Computed values

formula & space group & method & calculated band gap [eV] & measured \\
\hline
CsYHgSe3 & Cmcm & vdW-DF3-opt2 & 1.33 & optical gap = 2.54 eV (orthorhombic, single crystal, (001) face) \\
ordered Zn$_{0.25}$Cd$_{0.75}$Te & I-42m & HISS+SOC & 1.66 & - \\